Calculated properties

* the gas-phase oxidative addition IrCl3 + CH3CH2I → Ir(C2H5)Cl3I: transition-state theory with Eckart tunneling on PBE0-D3(BJ)//ωB97X-D3(BJ) (remark: the same calculation in ωB97M-V missed its lab check on rates; part of the path wasn't followed, so the barrier may be higher; needs a change of spin, so may be far slower; another path, which needs no crossing of spins, may set the rate; overstated, as the saddle lies below the reactants; may be far slower at low pressure; strong spin-orbit coupling is left out; backside and radical paths weren't searched) log10 of the singlet-channel high-pressure limiting rate coefficient in cm³ molecule⁻¹ s⁻¹ at 100 °C -12.6, log10 of the singlet-channel high-pressure limiting rate coefficient in cm³ molecule⁻¹ s⁻¹ at 200 °C -13.3, log10 of the singlet-channel high-pressure limiting rate coefficient in cm³ molecule⁻¹ s⁻¹ at 300 °C -13.7, log10 of the singlet-channel high-pressure limiting rate coefficient in cm³ molecule⁻¹ s⁻¹ at 400 °C -14.0
* reaction of SiHCl2I with HI to form SiCl2I2 and H2 in the gas phase: transition-state theory with Eckart tunneling on CCSD(T)//ωB97X-D3(BJ) (remark: the same calculation in ωB97M-V missed its lab check on rates; its basis overbinds saddles with such heavy atoms, so the barrier is probably too low) log10 of the bimolecular rate constant in cm³/(molecule·s) at 100 °C (high-pressure limit) -39.6, log10 of the bimolecular rate constant in cm³/(molecule·s) at 200 °C (high-pressure limit) -34.1, log10 of the bimolecular rate constant in cm³/(molecule·s) at 300 °C (high-pressure limit) -30.4, log10 of the bimolecular rate constant in cm³/(molecule·s) at 400 °C (high-pressure limit) -27.9